| Crystal | Case | Theory | Mean length of its Al-Ru bonds to the surface (before the kick) [Å] | Mean length of its Al-Al bonds to the surface (before the kick) [Å] | q_Bader of the kicked Al (before the kick) [e] | Mean Bader charge on the bonded Al neighbors before the kick [e] | Mean Bader charge on the bonded Ru neighbors before the kick [e] |
|---|---|---|---|---|---|---|---|
| (110) face of RuAl with no adsorbed species | recoil ejection of Al from the surface, kick along the outward normal to the Al atom, which has 6 Al-Ru and 4 Al-Al bonds to the surface and lies 0.01 Å below the highest atom, 1.00 nm² cell at 0 K | r2SCAN | 2.58 | 2.98 | 1.64 | 1.85 | -1.82 |